amorphous InGaZnO4 (cooled at 270 K/ps), Ga atom (bonded to 4 O; 3.46 Å from the defect) at an O vacancy holding one H (charge -1; as H on metal; the missing O was bonded to 2 In and 1 Ga; nearest metals Ga at 1.6 Å, In at 2.1 Å, In at 2.7 Å, Ga at 3.5 Å and Ga at 3.6 Å)
functional: DFT (r2SCAN)
remark: such values missed their lab check; a learned potential made the glass; it may ionize in a larger cell; metals trap two of the electrons, and in HSE06 such forms are almost never as stable as charge +1
quadrupole interaction constant C_Q of the ⁷¹Ga nucleus: 13.0 MHz
quadrupolar asymmetry: 0.24